First-principles data

At the r2SCAN+D3(BJ) level, Si6GeC5 (space group P31m) shows a theoretical largest eigenvalue gap in the neighborhood of the Fermi level of 1.854 eV and a theoretical energy gap between occupied and unoccupied states of 1.854 eV. According to PBE0, a neutral O vacancy (site 1 of 2) in ScBi2FeO6 (space group R3) (30-atom cell) (remark: not the ground state; doubtful: the moment doesn't fit the electron count, so bands are partly filled on this k-mesh) has a theoretical largest eigenvalue gap in the neighborhood of the Fermi level of 0.849 eV, a theoretical energy gap between occupied and unoccupied states of 0.000 eV, a total spin moment m_s of the cell of 13.5 μB and a largest atomic spin magnetic moment of 4.195 μB.